Computed values

CoCu₂ in I4/mmm by GGA-PBE => ΔH_f 0.13 eV/atom
ZnGeO₂ in Pm by MACE-MPA-0 (machine-learned potential) => ΔH_f -1.30 eV/atom
VS in Pnma by GGA-PBEsol => ΔH_f -1.05 eV/atom; vs measured: VS (B8, P63/mmc): formation enthalpy = -188 kJ/mol, or -0.974 eV/atom (298 K)
Y₂SiGeO₇ in Cm by TPSS => ΔH_f -3.00 eV/atom
ordered Sb₂Se₁.₅Te₁.₅ in Pm, sheet, layer count 1 by r²SCAN (remark: doubtful: it includes the strain energy of another functional's geometry) => ΔH_f -0.15 eV/atom
BaSrCu4O4 in I-4m2 by rSCAN (remark: doubtful: it includes the strain energy of another functional's geometry) => ΔH_f -1.50 eV/atom
ordered Ga₀.₅AlIn₀.₅O₃ in R3 by SevenNet-l3i5 (machine-learned potential) => ΔH_f -2.30 eV/atom
BiSbSe₃, sheet by WC (remark: doubtful: it includes the strain energy of another functional's geometry) => ΔH_f -0.29 eV/atom